r2SCAN gives Sc3Ge in I-4 a crystal density of 3.92 g/cc, a decomposition energy ΔEd (compound minus competing phases) of 58 meV per atom, an atomisation energy per atom of 4.55 eV per atom and a total DOS at the Fermi energy of 0.75 per eV per atom. r2SCAN+rVV10 gives Cu5(BO3)Se in Pnma a crystal density of 6.41 g/cc, a decomposition energy ΔEd (compound minus competing phases) of 87 meV per atom and an atomisation energy per atom of 4.69 eV per atom. r2SCAN gives a (011)-oriented Cu4Ti3O8 surface in P2/c a surface formation energy of 0.63 J/m2. diffusion Monte Carlo on cohesion (with LDA's fixed nodes) predicts that rock-salt CaO in Fm-3m has an atomisation energy per atom calculated with diffusion QMC of 5.49 eV per atom. Experiment gives it a cohesive energy of 1062.5 kJ/mol (298.15 K, enthalpy of atomisation at 298 K).